Computed values

| Compound | Functional | Minimum bond length from adsorbed-species tantalum to surface nitrogen [Å] | Shortest bond between an Ta atom of the adsorbate and an Ta atom of the surface [Å] | Minimum bond length from adsorbed-species iodine to surface tantalum [Å] | r(Ta–I) within the adsorbate [Å] | r(Ta–N) within the adsorbate [Å] | r(N–H) within the adsorbate [Å] |
|---|---|---|---|---|---|---|---|
| Ta(NH₃)I adsorbed on the N-terminated (101̄1) surface of ε-TaN | rev-vdW-DF2 | 2.04 | 2.83 | 3.16 | 2.77 | 2.31 | 1.03 |